Computed values

Within r2SCAN+D3(BJ), HgHBr (space group P1) (remark: doubtful) is found to have a formation energy per atom of -0.4 eV/atom.
Within r2SCAN, Pt3CoFe2 (space group P2/m) is found to have a formation energy per atom of -0.3 eV/atom.
Hg4MgSe5 (space group I-4m2) was studied in MS-B86bl (remark: doubtful: it includes the strain energy of another functional's geometry), where its formation energy per atom equals -0.4 eV/atom.
Within PBEsol, Mg2BaP2 (space group I4/mmm) is found to have a formation energy per atom of -0.9 eV/atom.
Within r2SCAN, Nb2HfN (space group P4/nmm) is found to have a formation energy per atom of -0.9 eV/atom.
GaInCu2O4 (space group P2/m) was studied in PBEsol, where its formation energy per atom equals -1.2 eV/atom.
Ti2PbO5 (space group Pmmn) was studied in PBEsol, where its formation energy per atom equals -2.6 eV/atom.
Within MACE-MPA-0 (machine-learned potential), RhNaSe2 (space group R-3m) is found to have a formation energy per atom of -0.7 eV/atom.
Within r2SCAN+D3(BJ), Zr3MoW2Si3 (space group Amm2) is found to have a formation energy per atom of -0.6 eV/atom.
BaK2S2 (space group I4/mmm) was studied in r2SCAN, where its formation energy per atom equals -1.4 eV/atom.
Within PET-OMat-S (machine-learned potential), In3BN4 (space group P-43m) is found to have a formation energy per atom of 0.0 eV/atom.
AlTi2Sb3 (space group P-4m2) was studied in HSE06 (remark: doubtful: it includes the strain energy of another functional's geometry), where its formation energy per atom equals -0.4 eV/atom.
Within PBEsol, YLaAl2Si2 (space group P-3m1) is found to have a formation energy per atom of -0.7 eV/atom.
Within PBEsol, TlHIBr (space group Ima2) is found to have a formation energy per atom of -0.6 eV/atom.
IrMo2 (space group P-6m2) was studied in PBEsol, where its formation energy per atom equals 0.0 eV/atom.
Within HSE06, LiBa2CuP2 (space group P-6m2) (remark: doubtful: it includes the strain energy of another functional's geometry) is found to have a formation energy per atom of -0.9 eV/atom.
Within PBEsol, Sn2Ge2SSe2Te (space group Pmm2) is found to have a formation energy per atom of -0.3 eV/atom.
Within r2SCAN, MnLiBr4 (space group I-4) is found to have a formation energy per atom of -1.3 eV/atom.
Within PBEsol, SnAuPd (space group I4mm) is found to have a formation energy per atom of -0.3 eV/atom.
Na2SrPbI6 (space group R3) was studied in r2SCAN+SOC, where its formation energy per atom equals -1.5 eV/atom.
BaSi4O9 (space group P-6c2) was studied in PBEsol, where its formation energy per atom equals -2.9 eV/atom.
YCaSeS (space group R3m) was studied in RPA@r2SCAN, where its formation energy per atom equals -2.2 eV/atom.
LuBrI2 (space group P21/m) was studied in r2SCAN, where its formation energy per atom equals -1.8 eV/atom.
AlCuBr4 (space group I-4) was studied in PBEsol, where its formation energy per atom equals -1.0 eV/atom.